First-principles data

cubic Cs2LuRe(CN)6 [Fm-3m, No. 225] by r²SCAN → E_form -0.54 eV atom⁻¹
orthorhombic CsNb4Br11 [Pmma, No. 51] by r²SCAN+rVV10 → computed smallest direct gap 0.51 eV